Nb8Pt (Fmmm) / MACE-MPA-0 (machine-learned potential) / heat of formation -0.2 eV atom⁻¹
cupric oxide (CuO) (P4/nmm) / SevenNet-0 (machine-learned potential) (remark: doubtful: it includes the strain energy of another functional's geometry) / heat of formation -0.4 eV atom⁻¹ [measured: CuO (monoclinic, C2/c): formation enthalpy = -155.2 kJ/mol (298 K)]
Al2Ge3 (Fmmm) / r²SCAN / heat of formation 0.3 eV atom⁻¹
Na2SnBr4 (Cmmm) / LDA / heat of formation -1.5 eV atom⁻¹
SrScAgTe3 (C2/m) / HSE06 (remark: doubtful: it includes the strain energy of another functional's geometry) / heat of formation -1.3 eV atom⁻¹
Ag3VS3Te (R3m) / HSE06 / heat of formation -0.4 eV atom⁻¹
Y2Sb (P4/nmm) / rMS-RPBEl / heat of formation -0.9 eV atom⁻¹
C17H15AsO4 (P1) / r2SCAN+D3(BJ)-ATM / heat of formation -0.2 eV atom⁻¹
Ti2CrIr2CuGa2 (P-4m2) / MACE-MPA-0 (machine-learned potential) / heat of formation -0.5 eV atom⁻¹
Sn2GeSe3 (C2/c) / vdW-DF-cx (remark: doubtful: it includes the strain energy of another functional's geometry) / heat of formation -0.4 eV atom⁻¹
NbVPd6 (P-6m2) / MACE-MPA-0 (machine-learned potential) / heat of formation -0.3 eV atom⁻¹
NbW2Re4 (I4mm) / r²SCAN / heat of formation 0.0 eV atom⁻¹
NbMo5 (P-3m1) / HSE06 (remark: doubtful: it includes the strain energy of another functional's geometry) / heat of formation -0.1 eV atom⁻¹
Fe6BSi2 (P-62m) / SOGGA / heat of formation -0.5 eV atom⁻¹
Cd3Zn3S4Se2 (C2/m) / LDA (remark: doubtful: it includes the strain energy of another functional's geometry) / heat of formation -0.5 eV atom⁻¹
Au2Ag3 (Immm) / PBEsol / heat of formation -0.1 eV atom⁻¹
AgAlSiS4 (I-4) / MS0 / heat of formation -0.8 eV atom⁻¹
Sn4GePb3 (P3m1) / rSCAN (remark: doubtful: it includes the strain energy of another functional's geometry) / heat of formation 0.2 eV atom⁻¹
SrCu2GeSe4 (I-42m) / PBEsol / heat of formation -0.6 eV atom⁻¹
Ni5PdIn9 (P31m) / r2SCAN+rVV10 / heat of formation -0.3 eV atom⁻¹
nickel nitride (Ni3N) (P6_322) / RPA@r2SCAN (remark: doubtful: it includes the strain energy of another functional's geometry) / heat of formation 0.1 eV atom⁻¹
Fe5Co2Ni (Cmm2) / SOGGA (remark: doubtful: it includes the strain energy of another functional's geometry) / heat of formation 0.0 eV atom⁻¹
SbGaH6 (Fm-3m) / r²SCAN / heat of formation 0.4 eV atom⁻¹
Zr4WC4 (I4/m) / MS1 / heat of formation -0.7 eV atom⁻¹